Hf0.5Zr0.5O2:Ce (Pca2₁, Ce on 9.38% of cation sites), stress-free, one Zr15Hf14Ce3O64 SQS, monodomain, 1 = long axis, 3 = polarization direction with fluorite as the nonpolar reference; HSE (remark: not checked against measurements); piezoelectric coefficient d33: -1.9 pm/V; piezoelectric coefficient d31: -4.2 pm/V; piezoelectric coefficient d32: -1.8 pm/V; piezoelectric coefficient d15: -3.7 pm/V; piezoelectric coefficient d24: 6.7 pm/V; effective piezoelectric coefficient d33,f of a clamped film along c: -3.63 pm/V
gas-phase reaction AlMe2(iPr-amd) → AlMe2 + iPr-amd, iPr-amd: N,N'-diisopropylacetamidinato; PBE0-D3(BJ) (remark: not checked against measurements); bond dissociation enthalpy at 298 K: 491.5 kJ/mol; entropy of reaction at 298 K and 1 bar: 200 J/(mol K)
gas-phase dissociation RuCp(SiH3)(CO)2⁻ → RuCp(SiH3)(CO)⁻ (rearranged) + CO; ωB97M-V//ωB97X-D3(BJ) (remark: not checked against measurements); dissociation energy at 0 K: 0.74 eV
Si [Fd-3m], Sb dopant at an Si lattice site, 1/2⟨110⟩{001} Lomer edge dislocation,, Burgers vector 1/2⟨110⟩, line along ⟨110⟩, glide plane (001), core structure: 5/7 ring, one defect per 15.4 Å of line; HSE06 on r2SCAN geometries (remark: the same calculation in r2SCAN missed its lab check; the crystal between the cell's cores is strongly sheared); dislocation binding energy of the defect with charge +1, positive if attractive: 0.55 eV
α-quartz SiO2 [P3221], interstitial Na, spin magnetic moments of 0 and 1 μB in charge states +1 and 0, respectively; r²SCAN (remark: one charge is never the lowest (negative U); one vibration describes it poorly; such barriers missed their lab check, and real ones can be far lower); classical hole capture barrier at charge 0 from the configuration coordinate diagram: 1.93 eV
vacancy-compensated Mn-doped Pca2₁ ZrO2, Mn on 9.38% of cation sites and vacancies on 4.69% of O sites, stress-free, one Zr29Mn3O61 SQS, monodomain, 1 = long axis, 3 = polarization direction with fluorite as the nonpolar reference; r²SCAN (remark: not checked against measurements; a more distorted form of the stress-free polar phase is lower); elastic constant C44: 62 GPa; elastic constant C55: 64 GPa; elastic constant C66: 80 GPa
CH3CH2O* dissociation to CH3CHO* + H* at the (111) surface of copper; rev-vdW-DF2; stretched C-H bond length in the TS geometry (bond breaking): 1.73 Å; imaginary frequency of the transition state (magnitude, rigid slab): 677 cm^-1; net charge on the adsorbate at the saddle point (Bader partitioning): -0.48 e; zero-point energy correction to the forward activation energy: -0.21 eV
H interstitial in amorphous In-Ga-Zn-O (In:Ga:Zn = 2:3:1), average over sites; r²SCAN (remark: a learned potential made the glass; probably too shallow; leaves out levels buried in the valence band, so may be too shallow); occupied KS level of H measured from the conduction-band minimum, q = -1: -1.29 eV